{"compound": "Y3CuAl5", "space_group": "P-62m, no. 189", "method": "HSE06 hybrid DFT", "calculated energy band gap [eV]": 0.00}
{"compound": "Pb4S2SeTe", "space_group": "I-4m2", "system": "at 1 GPa", "method": "PET-OMAD-S (machine-learned potential)", "V/N [Å3/atom]": 28.0}
{"compound": "TaWNiCu", "space_group": "Pmmm, no. 47", "method": "PET-OMat-S (machine-learned potential)", "GH [GPa]": 65.92, "Young's modulus (Voigt–Reuss–Hill average) [GPa]": 178.5, "ν_VRH": 0.354, "polycrystalline longitudinal sound velocity [km/s]": 4.521, "vt (polycrystal) [km/s]": 2.150, "θD from elastic constants [K]": 297.5}
{"compound": "KNaAl2Po3Te", "space_group": "C2, no. 5", "method": "DFT (PBEsol)", "compression modulus [GPa]": 22}
{"compound": "Ti7InN2", "space_group": "Fm-3m, no. 225", "method": "SevenNet-0 (machine-learned potential)", "formation energy [eV per atom]": -0.85}
{"compound": "Sr2Sc2O5", "space_group": "C2/m", "system": "at 2.5 GPa", "method": "r2SCAN meta-GGA", "remark": "without LO-TO splitting", "top zone-centre optical mode [cm-1]": 588}
{"compound": "Ag2ZnSiO4", "space_group": "I-42m, no. 121", "method": "MN15-L", "harmonic mean of the directional hole effective masses [m0]": 2.136}
{"compound": "Ba3CaTa2O9", "space_group": "P-3m1", "system": "+4.5% shear strain between [1-100] and [11-20]", "method": "DFT (PBEsol)", "remark": "without LO-TO splitting", "top zone-centre optical mode [cm-1]": 827}